Computed values

| Compound | Space group | System | Theory | Volume [Å³/atom] |
|---|---|---|---|---|
| As1 Cl1 Se1 | C2/m | P = 1 GPa | PET-MAD-S 1.6+D3(BJ) (machine-learned potential) | 23.6 |